First-principles data

Formula, Case, Theory, Remark, Intensity-weighted band centre (harmonic) [cm^-1]
α-cristobalite SiO2(101) with 4.9 single silanols per nm², "band of the Mo-O stretch of OH bonded to Mo (mixed with the torsion of OH bonded to Mo; 2 modes per cell) at the reacting site after the step O-MoOCl3* + H2O → O-MoOCl2(OH)* + HCl (earlier: MoOCl4 binds at O-H and loses Cl as HCl), 1.6 nm² cell", rev-vdW-DF2, "such values missed their lab check in r2SCAN+rVV10; the product may have lower forms; less sure, as it couples to atoms that were held", 748